Calculated properties

CoH(PF3)2* → Co(PF3)2* + H* on Co(0001) | rev-vdW-DF2 (remark: this method missed its lab check) | E_TS − E_IS, with the adsorbed reactant as initial state: 0.37 eV